{"compound": "amorphous HfO2 with 6.7 OH per nm²", "system": "reaction O-H* + HfI4 → O-HfI3* + HI, 1.19 nm² cell, gas at 10 Pa", "method": "transition-state theory on HSE06-D3(BJ)//r2SCAN+rVV10", "remark": "not checked against measurements; one patch of a glass that a learned potential made; with estimated vibrations", "Arrhenius activation energy of desorption of the gaseous product (250 °C) [eV]": 0.68, "log10 of the rate constant of desorption of the gaseous product in s⁻¹ (250 °C)": 8.9}
{"compound": "Cr at the hcp Ru Σ7 (213̄0)[0001] symmetric tilt GB", "system": "one solute atom per 0.61 nm²", "method": "r2SCAN meta-GGA", "remark": "not checked against measurements; the host has moments that may be an artifact", "free-surface segregation energy from a substitutional site in bulk Ru (negative if bound) (solute at its most stable site on either fracture surface) [eV]": -0.61}